First-principles data

Au_S point defect in suspended monolayer 2H-MoS2 / hybrid DFT (HSE06) / most stable charge with Fermi level in mid gap: 0.00 e / highest stable charge: 1 e / lowest stable charge: -1 e